detailed balance with unit sticking on optB88-vdW//rev-vdW-DF2 run on CH3CCH adsorbed on Si-terminated t-MoSi2(112) (remark: the same calculation in rev-vdW-DF2 missed its lab check on binding energies) finished: lg(k_des/s⁻¹) at T = 200 °C = -3.8, lg(k_des/s⁻¹) at T = 300 °C = 0.0, lg(k_des/s⁻¹) at T = 400 °C = 2.6
detailed balance with unit sticking on optB88-vdW//rev-vdW-DF2 run on HCOOH* on Ir(111) (remark: the same calculation in rev-vdW-DF2 missed its lab check on binding energies) finished: lg(k_des/s⁻¹) at T = 200 °C = 9.0, lg(k_des/s⁻¹) at T = 300 °C = 10.3, lg(k_des/s⁻¹) at T = 400 °C = 11.2
detailed balance with unit sticking on r2SCAN+rVV10//rev-vdW-DF2 run on Zn(C2H5)(acac) adsorbed on Ni(111), acac: acetylacetonate (remark: the same calculation in rev-vdW-DF2 missed its lab check on binding energies; some starts fell apart, so it may be short-lived) finished: lg(k_des/s⁻¹) at T = 200 °C = -6.8, lg(k_des/s⁻¹) at T = 300 °C = -2.3, lg(k_des/s⁻¹) at T = 400 °C = 0.9
detailed balance with unit sticking on rev-vdW-DF2 run on CH2CO* on Pt(111) (remark: this method missed its lab check on binding energies) finished: lg(k_des/s⁻¹) at T = 200 °C = -1.5, lg(k_des/s⁻¹) at T = 300 °C = 1.7, lg(k_des/s⁻¹) at T = 400 °C = 4.0